Al4TeSe2S in P3m1, -1.6% uniaxial strain along [1-100]
functional: PBE+D3(BJ)
strain energy per atom: 1.694 meV atom⁻¹
uniaxial tensile stress (negative in compression): -1.338 GPa

AlInN2 in P3m1, uniaxial strain ε = -0.5% along [0001]
functional: DFT-LDA
strain energy per atom: 0.297 meV atom⁻¹
uniaxial tensile stress (negative in compression): -1.502 GPa

Co4Fe9Mn3 in Pmmm, uniaxial strain ε = +0.75% along [001]
functional: SevenNet-l3i5 (machine-learned potential)
strain energy per atom: 0.077 meV atom⁻¹
uniaxial tensile stress (negative in compression): 0.288 GPa

KCsGe2Br6 in Pm, uniaxial ε_[100] = -3%, ε_⊥ = 0
functional: r²SCAN+D3(BJ)
strain energy per atom: 2.899 meV atom⁻¹
uniaxial tensile stress (negative in compression): -0.872 GPa

ScGaCu2O4 in P-3m1, sheared by +3.6% between the [11-20] and [0001] axes
functional: GGA-PBEsol
strain energy per atom: 1.100 meV atom⁻¹
shear stress: 0.836 GPa

CuY2NaS4 in Cmcm, uniaxial strain ε = -0.75% along [001]
functional: MACE-MPA-0+D3(BJ) (machine-learned potential)
strain energy per atom: 0.334 meV atom⁻¹
uniaxial tensile stress (negative in compression): -0.685 GPa

beta-Si3N4, uniaxial ε_[11-20] = +3.6%, ε_⊥ = 0
functional: PET-OMat-S (machine-learned potential)
strain energy per atom: 16.56 meV atom⁻¹
uniaxial tensile stress (negative in compression): 13.71 GPa

Ge9Si in R3m, +1% uniaxial strain along [11-20]
functional: GFN1-xTB (tight binding)
strain energy per atom: 0.700 meV atom⁻¹
uniaxial tensile stress (negative in compression): 0.901 GPa

SnMg4SiO8 in F-43m, (001)-plane biaxial strain: -1.5%
functional: GGA-PBE
strain energy per atom: 3.836 meV atom⁻¹
average in-plane stress (tensile positive): -3.719 GPa

AlSc4N5 in R-3m, sheared by +5.4% between the [11-20] and [0001] axes
functional: MACE-MPA-0 (machine-learned potential)
strain energy per atom: 14.00 meV atom⁻¹
shear stress: 7.605 GPa

SrLi4N2 in I4_1/amd, (001)-plane biaxial strain: -1.5%
functional: GGA-PBEsol
strain energy per atom: 3.025 meV atom⁻¹
average in-plane stress (tensile positive): -2.116 GPa

Al2NP in R3m, -1.5% biaxial strain in the (0001) plane
functional: optB86b-vdW
strain energy per atom: 4.855 meV atom⁻¹
average in-plane stress (tensile positive): -3.250 GPa

L21 AlCo2Cr, ε_biax = +2.4% in the (001) plane, all other strains zero
functional: PET-OMat-S (machine-learned potential)
strain energy per atom: 17.38 meV atom⁻¹
average in-plane stress (tensile positive): 9.553 GPa

alpha-Ga2O3 in R-3c, +2% uniaxial strain along [0001]
functional: GFN1-xTB (tight binding)
strain energy per atom: 2.295 meV atom⁻¹
uniaxial tensile stress (negative in compression): 3.542 GPa

MnFe6Co in P4/mmm, -0.5% biaxial strain in the (001) plane
functional: MEAM (force field)
strain energy per atom: 0.347 meV atom⁻¹
average in-plane stress (tensile positive): -0.939 GPa

MgZn4O5 in I-4, +2% biaxial strain in the (001) plane, other dimensions held
functional: MACE-MPA-0 (machine-learned potential)
strain energy per atom: 7.765 meV atom⁻¹
average in-plane stress (tensile positive): 4.785 GPa

Ti2LaKO6 in P4/mmm, sheared by +3.6% between the [100] and [001] axes
functional: GGA-PBEsol
strain energy per atom: 4.754 meV atom⁻¹
shear stress: 3.591 GPa

rutile TiO2 in P42/mnm, -1% biaxial strain in the (001) plane
functional: GFN1-xTB (tight binding)
strain energy per atom: 1.445 meV atom⁻¹
average in-plane stress (tensile positive): -2.545 GPa

CdZnLi2P2 in P-4m2, uniaxial strain ε = +1% along [100]
functional: CHGNet 0.3.0 (machine-learned potential)
strain energy per atom: 0.176 meV atom⁻¹
uniaxial tensile stress (negative in compression): 0.385 GPa

cubic ZrOS, ε_biax = +2.25% in the (001) plane, all other strains zero
functional: PET-OMAD-S (machine-learned potential)
strain energy per atom: 14.44 meV atom⁻¹
average in-plane stress (tensile positive): 6.452 GPa

InAuMg2 in Pmm2, ε_biax = +2% in the (010) plane, all other strains zero
functional: PET-OMat-S (machine-learned potential)
strain energy per atom: 5.264 meV atom⁻¹
average in-plane stress (tensile positive): 1.886 GPa

AlInO3 in Cm, uniaxial strain ε = -0.75% along [001]
functional: GGA-PBE
strain energy per atom: 0.324 meV atom⁻¹
uniaxial tensile stress (negative in compression): -1.094 GPa

WZrHfC in P-6m2, uniaxial strain ε = -3% along [0001]
functional: PET-OMat-S (machine-learned potential)
strain energy per atom: 11.12 meV atom⁻¹
uniaxial tensile stress (negative in compression): -7.330 GPa

B2 CoGa in Pm-3m, +2% biaxial strain in the (110) plane
functional: SevenNet-0 (machine-learned potential)
strain energy per atom: 7.839 meV atom⁻¹
average in-plane stress (tensile positive): 4.909 GPa